Compound  Space group  Method  Bulk modulus [GPa]
intermetallic CoNi3Pt  P21/m, no. 11  r2SCAN  220
Y2Co(SO4)2(TeO3)2  P-1, no. 2  r²SCAN+U  48
Sc2CrHfS6 (scandium chromium hafnium sulfide)  R3, no. 146  r2SCAN  82
AgCuHgGeS4  I-4  r2SCAN  69
RbAuTe (rubidium gold telluride)  Pmma, no. 51  r²SCAN+rVV10  19
ZnInON  Pmc21  r2SCAN  136
Ca2MgWO6 (calcium magnesium tungsten oxide)  C2/m, no. 12  r2SCAN  149
Co(H2PO4)2·2H2O  P21/c  r²SCAN+U+rVV10  53
Ba11Cd6Sb12 (barium cadmium antimonide)  C2/m, no. 12  r²SCAN+rVV10  35
intermetallic BaAgGa  P213, no. 198  r2SCAN  42
intermetallic Hf2IrIn  P4/mmm, no. 123  r2SCAN  141
Sc3RhSi3 (scandium rhodium silicide)  Pnma, no. 62  r2SCAN  127
SrRhO3 (strontium rhodium oxide)  Cmcm, no. 63  r2SCAN  166
Na2Sr7Al6F34 (sodium strontium aluminum fluoride)  C2/m, no. 12  r2SCAN  74
MgCdZn2O4 (magnesium cadmium zinc oxide)  I-42m, no. 121  r2SCAN  131
intermetallic Sr2Pd4CuGa3  P-4m2, no. 115  r2SCAN  89
Mg2TeO5  C2/c, no. 15  r2SCAN  140
NiRhPtZn  I-4m2  r2SCAN  213
Mg3Rh4Si (magnesium rhodium silicide)  R-3m, no. 166  r2SCAN  158
La2O(CN2)2  C2/c, no. 15  r2SCAN  99
CaGa2S4 (calcium gallium sulfide)  Cccm, no. 66  r2SCAN  44
intermetallic FePdPt4  P4/mmm, no. 123  r2SCAN  235
RhIr3Si4 (rhodium iridium silicide)  Pm, no. 6  r2SCAN  230
PbMn7O12 (lead manganese oxide)  Im-3, no. 204  r²SCAN+U  196